Simulation summary

compound  space group  system  method  remark  result
intermetallic PdAu5Ni4  Cmmm  -  HSEsol  doubtful  average volume per atom 14.6 Å3/atom
intermetallic NiIn4  Im-3m  -  PET-OMat-S (machine-learned potential)  -  K0 55 GPa
ordered Hg0.4Zn0.6Se0.8Te0.2  R3m  at p = 4 GPa  HSE06  -  unit-cell parameter a 4.131 Å; c 51.03 Å; density 6.876 g/cm^3; mean distance to the closest neighbouring atom 2.498 Å; shortest Hg–neighbor distance in the first coordination shell 2.591 Å; maximum first-shell bond length around mercury 2.602 Å
SnPbGe4Si10  Amm2  +0.75% isotropic strain within the (010) plane  r2SCAN  -  unit-cell parameter a 8.063 Å; b 7.970 Å; c 11.34 Å; density 4.089 g/cm^3; mean distance to the closest neighbouring atom 2.406 Å; shortest Pb–neighbor distance in the first coordination shell 2.619 Å
Zn4InAlO7  P63/mmc  -  LAK  -  computed energy gap 1.99 eV
niobium molybdenum titanium oxide NbMoTi2O8  C222  -  LDA  -  net magnetization 0.21 μB/atom
FeRh4AuGa2  P4/mmm  +1.5% biaxial strain in the (001) plane  LDA  -  E_strain 1.874 meV/atom; direction-averaged in-plane stress σip (positive for tension) 1.260 GPa
monoclinic AgCNS  -  uniaxially strained by +3% along [100], zero transverse strain  mBEEF  -  computed Eg^dir 3.095 eV
C2ClNO  P-1  -  HSE06+D3  -  maximum first-shell bond length around carbon 1.193 Å
Zn2Cd2S2TeSe  P4/mmm  -  PET-MAD-S 1.6 (machine-learned potential)  -  K0 73 GPa
VMoS3Se  P3m1  -  HSE06+D3(BJ)  -  heat of formation -1.02 eV per atom
alpha′-Ag3In  Pm-3m  -  vdW-DF-cx  -  DOS near EF (about ±0.2 eV) 0.299 states/eV per atom; mean Fermi speed 12.41 10⁵ m/s